SnHg2S2Te [I4/mmm, no. 139], at 1.5 GPa / PBEsol / volume: 23 Å³/atom
Sn2NbVO8F2 [Cm] / PBEsol / formation energy: -2.2 eV/atom
dimagnesium titanate [P-3m1, no. 164], fixed Mg2SiO4 cell / PBEsol / lowest optical phonon at the zone centre (negative if imaginary): 95.76 cm⁻¹ / mean electronic relative permittivity: 3.516 / long-wavelength refractive index (mean over directions): 1.875 / birefringence (extraordinary less ordinary index): 0.060; vs measured: unstrained Mg2TiO4 (cubic, Fd-3m): refractive index = 1.959 (at 589 nm)
β-cristobalite silicon(IV) oxide [I-42d, no. 122], biaxially strained by +1.2% in the (100) plane / HSE06 / mean electron effective mass: 0.57 m_e; vs measured: SiO2 (amorphous): electron mass = 0.5 m_e (film, tunnelling effective mass, thermally grown thin oxide, Fowler-Nordheim tunnelling)
NbTiHfGe [P4mm, no. 99] / HSE06 / formation energy: -0.4 eV/atom
B4N2AsSb [P-4m2, no. 115] / PBEsol / volume: 10 Å³/atom
TiCo3Al2 [P4/mmm] / RPA@PBEsol (remark: doubtful: it includes the strain energy of another functional's geometry) / formation energy: -0.5 eV/atom
Mg2Pb2SSe3 [P4mm, no. 99], biaxially strained by +3% in the (110) plane / LDA / volume: 25 Å³/atom
TlBiSeTe [P-6m2, no. 187] / r2SCAN (remark: doubtful) / mean electron effective mass: 0.19 m_e
MnTiHfBa3O9 [P3m1, no. 156] / LDA (remark: doubtful: it includes the strain energy of another functional's geometry) / formation energy: -3.2 eV/atom
Sn2NbTe3SSe2 [Cm, no. 8] / rVV10 / formation energy: -0.4 eV/atom
Mo2V3NbSi2 [Pmm2, no. 25] / HSE06 / calculated band gap: 0.0 eV